When SrLu2O4 (Pnma) is calculated with hybrid DFT (HSE06), the ΔH_f is -3.4 eV per atom.
When SmI2Br (No. 12) is calculated with hybrid DFT (HSE06) (remark: 4f levels left out), the theoretical minimum direct energy gap is 3.64 eV.
When Rb3Na2Y5O10 (P-1) is calculated with DFT (r2SCAN), the ΔH_f is -2.9 eV per atom.
We ran the learned potential PET-MAD, at its own relaxed structure and not DFT's on As2Te (No. 164) and found that its equilibrium volume predicted by a machine-learned interatomic potential is 26.64 Å3/atom, its E_f (MLIP energies, MLIP-relaxed geometries) is 0.060 eV per atom and its MLIP energy above competing phases (MLIP-relaxed structures) is 64 meV/atom.
When TaCaBaKO5 (No. 129) is calculated with DFT (PBE), the atomic volume is 16 Å3/atom.
When FeMnCl6 (No. 1) is calculated with r²SCAN+U+rVV10, the atomic volume is 23 Å3/atom.
We ran r²SCAN+rVV10 on Na2GeSe3 (P21/c) and found that its ΔH_f is -0.9 eV per atom.
We ran DFT (r2SCAN) on beryllium telluride (No. 62) and found that its crystal density is 4.31 g/cm³, its E_hull (compound itself excluded from the hull) is 153 meV/atom and its energy of cohesion is 3.35 eV per atom. In the lab, BeTe (F-43m) shows a density of 5.09 g/cm³ and a cohesive energy of 661 kJ/mol, or 3.43 eV per atom (heats of formation).
We ran DFT (r2SCAN) on gallium oxyhydroxide (No. 109) and found that its magnetic moment is 0.0 μB per atom.
We ran DFT (PBE) on NbNdB2S (No. 156) and found that its atomic volume is 14 Å3/atom.
We ran DFT (r2SCAN) on Fe2GdGe2 (No. 139) (remark: the magnetic order is undecided) and found that its max. atomic moment is 7.07 μB, its spontaneous magnetization is 1.71 T, its magnitude of the spin polarisation P at the Fermi energy is 5 % and its min(E_non-FM) − E_FM is 3 meV per magnetic atom.
We ran DFT (r2SCAN) on SrIrZn2 (R-3m) and found that its magnetic moment is 0.0 μB per atom.
When SnZnLu (No. 194) is calculated with DFT (r2SCAN), the shear modulus G is 47.1 GPa and the E-modulus is 116 GPa.
We ran DFT (r2SCAN) on La2CaSb2 (No. 127) and found that its ΔH_f is -1.3 eV per atom.
We ran r²SCAN+U+rVV10 on MnVF8 (P21) and found that its atomic volume is 14 Å3/atom.
When NiF4 (Cmce) (no spin) is calculated with DFT (r2SCAN), the atomic volume is 11 Å3/atom.
We ran r²SCAN+rVV10 on CuLaBr4 (No. 141) (spin polarization neglected) and found that its atomic volume is 31 Å3/atom.
We ran DFT (r2SCAN) on Ag2CdC4N4 (No. 12) and found that its magnetic moment is 0.0 μB per atom.
When PtRb2Se2 (No. 71) is calculated with DFT (PBE), the ΔH_f is -0.9 eV per atom.
We ran r²SCANh on Fe2OCl4 (P-1) and found that its theoretical minimum direct energy gap is 3.03 eV and its crystal density is 2.45 g/cm³.
When Sc3Y5O12 (No. 2) is calculated with DFT (r2SCAN), the magnetic moment is 0.0 μB per atom.
When sodium hexafluoronickelate(III) (No. 11) is calculated with r²SCAN+U, the E_hull (compound itself excluded from the hull) is 25 meV/atom.
When Mn2CoF6 (No. 162) is calculated with r²SCAN+U, the atomic volume is 12 Å3/atom.
When potassium tetrachromate (No. 5) (spin polarization neglected) is calculated with DFT (r2SCAN), the theoretical minimum direct energy gap is 2.19 eV.